Simulation summary

Q: What does HSE06 + SOC give for orthorhombic Au2BaSiS4 [I222]?
A: The undoped thermopower at 900 K with ∇T along a is -618 uV/K, the thermoelectric power of the undoped crystal parallel to the b axis at 900 K is 185 uV/K and the c-axis Seebeck coefficient α_c (undoped, T = 900 K) is -70 uV/K.

Task: estimate the r2SCAN meta-GGA result for reedmergnerite (NaSi3BO8) (at 600 K).
Answer: κ_L,a 2.6 W/(m·K), lattice contribution to the b-axis thermal conductivity 2.4 W/(m·K) and κ_L,c 2.3 W/(m·K)

Task: estimate the r2SCAN+rVV10 result for InPSe2S2 [P1] (at 300 K).
Answer: lattice thermal conductivity 3.0 W/(m·K), lattice thermal conductivity κ_l in the absence of isotopic disorder 3.0 W/(m·K), lattice thermal conductivity at a grain size of 100 nm 1.9 W/(m·K), thermal diffusivity due to phonons 2.1 mm²/s, constant-volume heat capacity 1.42 MJ/(m³ K) and heat-capacity-weighted anharmonic phonon linewidth as a percentage of frequency 1.3

Task: estimate the r2SCAN + SOC result for monoclinic AlAgP2Se6 [C2].
Answer: intrinsic σ/τ at 900 K 0.00054 ×10¹⁸ per Ω m s